Task: estimate the DFT-HSE06 result for BaCu2TiS4 (space group I222) (at 3 GPa).
Answer: computed minimum vertical band gap 1.445 eV

Q: What does rSCAN give for post-aragonite calcium carbonate (at 8 GPa)?
A: The computed minimum vertical band gap is 5.094 eV.